DFT-PBEsol gives cubic titanium disulphide (+2.25% shear, axes [001] and [110]) a R(589 nm) of 37.92 %, a refractive index n (λ = 589 nm) of 2.224, an extinction coefficient at 589 nm of 1.984, a refractive index n (λ = 193 nm) of 1.119 and an extinction coefficient at 193 nm of 1.821. As measured, unstrained TiS2 (P-3m1) has a refractive index of 3.7.

DFT-PBEsol gives AlBPSb (space group Pm) a R(589 nm) of 39.41 %, a refractive index n (λ = 589 nm) of 4.269, an extinction coefficient at 589 nm of 0.648, a refractive index n (λ = 193 nm) of 1.186 and an extinction coefficient at 193 nm of 2.716.

DFT-PBEsol gives W2Si (space group P-31m) a R(589 nm) of 51.40 %, a refractive index n (λ = 589 nm) of 4.629, a refractive index n (λ = 193 nm) of 1.459 and an extinction coefficient at 193 nm of 2.467.

r2SCAN+D4 gives As2S3 (arsenious sulfide) (space group P2_1/m) a R(589 nm) of 49.03 %, a refractive index n (λ = 193 nm) of 1.315 and an extinction coefficient at 193 nm of 1.891. Experimentally, As2S3 (amorphous) has a refractive index of 2.4 (fiber glass).

MS1 predicts that Bi (elemental bismuth) (space group Pnma) (remark: doubtful) has a R(589 nm) of 98.06 %, a refractive index n (λ = 589 nm) of 0.144, an extinction coefficient at 589 nm of 5.318, a refractive index n (λ = 193 nm) of 1.756 and an extinction coefficient at 193 nm of 2.249. In the lab, Bi (R-3m) shows a refractive index of 1.9 (yellow light, reflection polarimetry).

SCAN predicts that antiperovskite tetracobalt nitride (under 16 GPa pressure) has a R(589 nm) of 51.65 %, a refractive index n (λ = 589 nm) of 2.798, an extinction coefficient at 589 nm of 2.953, a refractive index n (λ = 193 nm) of 1.528 and an extinction coefficient at 193 nm of 2.047.

DFT-PBEsol predicts that Sc3As2Se (space group P-3m1) (uniaxially strained by +1% along [11-20]) has a R(589 nm) of 35.85 %, a refractive index n (λ = 589 nm) of 3.286, an extinction coefficient at 589 nm of 1.456, a refractive index n (λ = 193 nm) of 1.834 and an extinction coefficient at 193 nm of 2.023.

r2SCAN+D3(BJ) gives SiS2 (silicon(IV) sulfide) (space group Pa-3) a R(589 nm) of 42.74 %, a refractive index n (λ = 589 nm) of 4.390, an extinction coefficient at 589 nm of 1.270, a refractive index n (λ = 193 nm) of 2.549 and an extinction coefficient at 193 nm of 2.732.

DFT-r2SCAN gives calcium copper oxide (CaCu3O4) (space group Pm-3n) a R(589 nm) of 27.12 %, a refractive index n (λ = 589 nm) of 1.685, an extinction coefficient at 589 nm of 1.428, a refractive index n (λ = 193 nm) of 1.291 and an extinction coefficient at 193 nm of 1.059.

DFT-r2SCAN predicts that Nb5Ta4Co intermetallic (space group P4/mmm) has a R(589 nm) of 60.73 %, a refractive index n (λ = 589 nm) of 2.406, an extinction coefficient at 589 nm of 3.593, a refractive index n (λ = 193 nm) of 1.143 and an extinction coefficient at 193 nm of 3.104.

DFT-r2SCAN predicts that SrAuNiBiSb (space group P4/nmm) has a R(589 nm) of 44.76 %, an extinction coefficient at 589 nm of 2.415, a refractive index n (λ = 193 nm) of 1.296 and an extinction coefficient at 193 nm of 1.958.

DFT-PBEsol gives SrNiHgGa2 intermetallic (space group P4/mmm) a R(589 nm) of 55.86 %, a refractive index n (λ = 589 nm) of 2.776, an extinction coefficient at 589 nm of 3.301, a refractive index n (λ = 193 nm) of 0.921 and an extinction coefficient at 193 nm of 1.856.

DFT-PBEsol gives ordered Ga2Te0.5Se2.5 (space group C2) (in the Sc4TeSe5 lattice) a R(589 nm) of 51.10 %, a refractive index n (λ = 589 nm) of 4.091, an extinction coefficient at 589 nm of 2.747, a refractive index n (λ = 193 nm) of 1.303 and an extinction coefficient at 193 nm of 2.178.

LAK predicts that ordered MgSnS0.5Te1.5 (space group P4mm) has a R(589 nm) of 31.65 %, a refractive index n (λ = 589 nm) of 3.009, a refractive index n (λ = 193 nm) of 1.469 and an extinction coefficient at 193 nm of 1.910.

DFT-r2SCAN gives ReNiSn intermetallic (space group P-43m) (under 20 GPa pressure) a R(589 nm) of 55.42 %, a refractive index n (λ = 589 nm) of 3.845, an extinction coefficient at 589 nm of 3.321, a refractive index n (λ = 193 nm) of 1.696 and an extinction coefficient at 193 nm of 2.291.

N12 gives MgTaRu2 (space group Fm-3m) a R(589 nm) of 51.20 %, a refractive index n (λ = 589 nm) of 3.949, an extinction coefficient at 589 nm of 2.807, a refractive index n (λ = 193 nm) of 1.010 and an extinction coefficient at 193 nm of 2.655.

DFT-PBEsol gives TaSi2 (tantalum disilicide) (space group Pnma) (in the MoSi2 lattice) a R(589 nm) of 38.37 %, a refractive index n (λ = 589 nm) of 3.516, an extinction coefficient at 589 nm of 1.557, a refractive index n (λ = 193 nm) of 2.312 and an extinction coefficient at 193 nm of 3.532. In experiments on unstrained TaSi2 (P6222), the refractive index is 3.607.

DFT-PBEsol predicts that Mn7Ru (space group I4/mmm) (remark: not the ground state; doubtful) has a R(589 nm) of 66.42 %, a refractive index n (λ = 589 nm) of 3.764, an extinction coefficient at 589 nm of 4.705, a refractive index n (λ = 193 nm) of 0.739 and an extinction coefficient at 193 nm of 2.389.

rev-vdW-DF2 gives InB3N2P2 (space group Pmm2) ((010) in-plane biaxial strain of -3%) a R(589 nm) of 35.22 %, a refractive index n (λ = 589 nm) of 3.291, an extinction coefficient at 589 nm of 1.381, a refractive index n (λ = 193 nm) of 2.405 and an extinction coefficient at 193 nm of 0.737.

DFT-r2SCAN predicts that hafnium carbide (Hf2C3) (space group Cmcm) has a R(589 nm) of 47.34 %, a refractive index n (λ = 589 nm) of 2.959, an extinction coefficient at 589 nm of 2.608, a refractive index n (λ = 193 nm) of 1.922 and an extinction coefficient at 193 nm of 1.921.

DFT-PBEsol gives YMn2B6 (space group Immm) a R(589 nm) of 53.79 %, a refractive index n (λ = 589 nm) of 2.574, an extinction coefficient at 589 nm of 3.083, a refractive index n (λ = 193 nm) of 1.959 and an extinction coefficient at 193 nm of 2.044.

DFT-r2SCAN predicts that lanthanum palladium arsenide (La2PdAs2) (space group P6_3/mmc) (under 1.5 GPa pressure) has a R(589 nm) of 36.07 %, a refractive index n (λ = 589 nm) of 3.091, an extinction coefficient at 589 nm of 1.613, a refractive index n (λ = 193 nm) of 1.875 and an extinction coefficient at 193 nm of 2.159.

DFT-PBEsol predicts that TiNi3AlGa (space group Pmm2) has a R(589 nm) of 44.27 %, a refractive index n (λ = 589 nm) of 3.225, an extinction coefficient at 589 nm of 2.301, a refractive index n (λ = 193 nm) of 1.628 and an extinction coefficient at 193 nm of 2.497.

DFT-HSE06 gives tetragonal tungstia (space group P4/ncc) ([001] axis strained by +1.5%, remaining dimensions unchanged) (remark: doubtful) a R(589 nm) of 20.52 % and an extinction coefficient at 589 nm of 0.001.

DFT-r2SCAN gives NbAs (niobium monoarsenide) (space group Pnma) (in the MoAs lattice) a R(589 nm) of 47.72 %, a refractive index n (λ = 589 nm) of 3.560, a refractive index n (λ = 193 nm) of 2.212 and an extinction coefficient at 193 nm of 2.519.

DFT-r2SCAN predicts that Cd5Al2 intermetallic (space group C2/c) has a R(589 nm) of 91.79 %, a refractive index n (λ = 589 nm) of 0.812, an extinction coefficient at 589 nm of 6.025, a refractive index n (λ = 193 nm) of 0.101 and an extinction coefficient at 193 nm of 1.631.

MN15-L predicts that lead niobium oxide (PbNbO3) (space group Pm-3m) has a R(589 nm) of 49.15 %, a refractive index n (λ = 589 nm) of 0.382, an extinction coefficient at 589 nm of 1.046, a refractive index n (λ = 193 nm) of 2.056 and an extinction coefficient at 193 nm of 1.723.

DFT-PBEsol gives T′-lanthanum copper oxide (space group I4/mmm) (+5.4% shear, axes [001] and [110]) a R(589 nm) of 9.834 %, a refractive index n (λ = 589 nm) of 1.872, an extinction coefficient at 589 nm of 0.237, a refractive index n (λ = 193 nm) of 2.337 and an extinction coefficient at 193 nm of 1.169.

DFT-r2SCAN predicts that ThCuPO (space group P4/nmm) ((110) in-plane biaxial strain of +1%) has a R(589 nm) of 41.87 %, a refractive index n (λ = 589 nm) of 4.235, an extinction coefficient at 589 nm of 1.319, a refractive index n (λ = 193 nm) of 2.418 and an extinction coefficient at 193 nm of 1.842.

DFT-r2SCAN predicts that CrRuFeGa intermetallic (space group F-43m) has a R(589 nm) of 60.27 %, a refractive index n (λ = 589 nm) of 3.939, a refractive index n (λ = 193 nm) of 1.217 and an extinction coefficient at 193 nm of 2.163.

MS-PBEl gives Mg4GaSn5 intermetallic (space group P4/mmm) (uniaxially strained by +3% along [110]) a R(589 nm) of 74.04 %, a refractive index n (λ = 589 nm) of 2.529, an extinction coefficient at 589 nm of 5.149, a refractive index n (λ = 193 nm) of 0.204 and an extinction coefficient at 193 nm of 1.966.

DFT-PBEsol predicts that titanium aluminum nitride (TiAl3N4) (space group Pm-3m) (in the Al3InN4 lattice) has a R(589 nm) of 12.32 %, a refractive index n (λ = 589 nm) of 1.991, an extinction coefficient at 589 nm of 0.370, a refractive index n (λ = 193 nm) of 2.811 and an extinction coefficient at 193 nm of 1.374.